compound & space group & functional & result \\
\hline
CsHIBr & Pm & r2SCAN+rVV10 & H quadrupolar coupling magnitude 0.039 MHz; position of the highest-frequency peak in the hydrogen NQR spectrum 0.029 MHz; V$_{zz}$(I) 30.9 ×10²¹ V/m²; asymmetry parameter η of the I EFG tensor 0.04; I quadrupolar coupling magnitude 514 MHz; position of the highest-frequency peak in the iodine NQR spectrum 154 MHz \\
monoclinic CuLaMgTe$_3$ & #11 & r2SCAN+rVV10 & Cu quadrupolar coupling magnitude 6.25 MHz; position of the highest-frequency peak in the copper NQR spectrum 3.13 MHz; V$_{zz}$(Mg) -0.56 ×10²¹ V/m²; asymmetry parameter η of the Mg EFG tensor 0.21; Mg quadrupolar coupling magnitude 2.68 MHz; position of the highest-frequency peak in the magnesium NQR spectrum 0.796 MHz \\
BaCu2Sn & R-3m & r²SCAN & Cu quadrupolar coupling magnitude 33.1 MHz; position of the highest-frequency peak in the copper NQR spectrum 16.6 MHz; V$_{zz}$(Sn) 0.50 ×10²¹ V/m²; asymmetry parameter η of the Sn EFG tensor 0.00 \\
hexagonal Al$_5$Ba$_4$GeSr & #187 & r²SCAN & Ge quadrupolar coupling magnitude 8.29 MHz; position of the highest-frequency peak in the germanium NQR spectrum 1.38 MHz \\
tetragonal Co$_2$MgY$_3$ & #123 & r²SCAN & Co quadrupolar coupling magnitude 5.55 MHz; position of the highest-frequency peak in the cobalt NQR spectrum 1.19 MHz \\
trigonal Cl$_9$Cr$_2$LiTl$_3$ & #164 & r2SCAN+U & Cr quadrupolar coupling magnitude 19.5 MHz; position of the highest-frequency peak in the chromium NQR spectrum 9.74 MHz \\
Sc3CrAl3Ge2 & P-62m & r²SCAN & Cr quadrupolar coupling magnitude 8.82 MHz; position of the highest-frequency peak in the chromium NQR spectrum 4.42 MHz; V$_{zz}$(Al) -2.29 ×10²¹ V/m²; asymmetry parameter η of the Al EFG tensor 0.52; Al quadrupolar coupling magnitude 8.13 MHz; position of the highest-frequency peak in the aluminum NQR spectrum 2.33 MHz \\
tetragonal Ag$_3$Ge$_4$InSr$_2$ & #115 & r²SCAN & In quadrupolar coupling magnitude 94.7 MHz; position of the highest-frequency peak in the indium NQR spectrum 15.8 MHz \\